| Formula | Symmetry | System | Theory | Remark | Result |
|---|---|---|---|---|---|
| VMnP | P4/nmm | (100) surface, 3.5 Å film | PBE | - | mean distance to the nearest neighbour 2.386 Å; distance between the film's outermost nuclei 2.089 Å; shortest distance between two atoms 2.382 Å |
| tetragonal SnPb₃Te₂S₂ | P4/mmm | - | PBE | - | calculated band gap 0.00 eV |
| CdMg3Zn2Se6 | P3m1 | - | LDA | - | elastic constant C33 97.38 GPa; elastic constant C44 14.57 GPa; highest zone-centre vibration of the computed cell 327.9 cm⁻¹; energy of mixing from CdZn5Se6 and CdMg5Se6 in the P3m1 structure 15.35 meV/atom |
| antifluorite sodium selenide | - | - | PBE | - | static dielectric constant 7.5 |
| ScAlN2 | P3m1 | (11-20) surface, 5.0 Å film | revPBE | - | ionization energy 4.15 eV |
| NiRu | - | (101) slab, ~8 Å thick ({111} of the parent cubic lattice), outermost Ni replaced by Cu | PBE+SOC | - | density of states within about 0.2 eV of the Fermi level 1.317 states/eV per atom |
| MoSTe | P3m1 | - | HSE06 | - | calculated gap between filled and empty levels 0.018 eV |
| rhombohedral AlGa₂InS₆ | R3 | neutral antisite In on the Ga sublattice (site 1 of 2), 30-site supercell, all Δμ = 0 relative to the elemental phases | rev-vdW-DF2 | doubtful: it includes the strain energy of another functional's geometry | formation energy 0.41 eV |
| InGa2Sb3 | P1 | neutral In-on-Ga antisite (site 2 of 4), 24-atom cell, from the pure elements | PET-OMat-S (machine-learned potential) | - | formation energy 0.12 eV |
| triclinic NiCoSi₄ | P1̄ | neutral vacant Si site (site 2 of 4), 36-site supercell, all Δμ = 0 relative to the elemental phases | r2SCAN | doubtful: it includes the strain energy of another functional's geometry | formation energy 2.31 eV |
| cubic Cd₄Te₃S | P4̄3m | - | Stillinger-Weber (force field) | - | shear modulus (Hill average) 23.25 GPa; Young's modulus (Hill average) 59.78 GPa; energy of mixing from CdTe and CdS in the F-43m structure 23.63 meV/atom; Poisson's ratio (Hill average) 0.286; longitudinal speed of sound in a polycrystal 3.689 km/s; transverse speed of sound in a polycrystal 2.021 km/s |
| WSTe | P63mc | sheet, 3 layers | PET-MAD-S 1.6+D3(BJ) (machine-learned potential) | - | cleavage energy 0.51 J/m² |
| B27 titanium monosilicide (100) | - | 16.3 Å slab | PBE | - | density of states within about 0.2 eV of the Fermi level 0.528 states/eV per atom |
| Ta2O5 | Cmmm | N substituting for O (site 3 of 3), 1 in 20 | LDA | - | lattice constant a 3.814 Å; lattice constant b 13.02 Å; lattice constant c 3.855 Å; mean distance from the doped site to its 2 nearest neighbours 1.926 Å; change in volume per atom 0.552 % |
| tetragonal AlInP₂ | P4̄m2 | neutral vacant P site (next to 4 Al), simulation box of 32 atoms | PBEsol | - | largest spin moment on one atom 0.043 μB |
| cubic RhPt₃ | Pm3̄m | - | r2SCAN | doubtful | energy of mixing from Rh and Pt in the Fm-3m structure -15.17 meV/atom |
| trigonal ZnCdTe₂ | P3m1 | - | PET-OMAD-S (machine-learned potential) | - | formation energy -0.37 eV per atom |
| rhombohedral AlSb (aluminum antimonide) | R3̄m | free-standing 2D crystal, 2 ML | LDA | - | density of states within about 0.2 eV of the Fermi level 0.499 states/eV per atom |
| Ge3Sn | Pmn21 | - | PBE | doubtful: it includes the strain energy of another functional's geometry | formation energy 0.06 eV per atom |
| 1T-niobium disulfide | - | - | PBE+D3(BJ) | - | density of states within about 0.2 eV of the Fermi level 0.543 states/eV per atom; mean Fermi velocity 4.827 10⁵ m/s |
| ZrHf₄S₁₀ | - | As atom occupying a S lattice site (site 3 of 3) in a sheet, 10% As substitution | TPSS | - | work function 6.26 eV |
| orthorhombic WNbCN | Pmm2 | - | PBE | - | lattice constant a 2.863 Å; lattice constant b 2.947 Å; lattice constant c 5.119 Å |
| trigonal Zn₃SSeTe | P3m1 | - | PBEsol | - | lattice constant a 4.024 Å; lattice constant c 9.866 Å |
| monoclinic GaInAg₂O₄ | P2/m | neutral antisite Ga on the Ag sublattice (site 2 of 2), simulation box of 32 atoms | PBEsol | - | mean outward shift of the defect site's first shell of neighbours -0.067 Å; largest shift of a host atom 0.080 Å |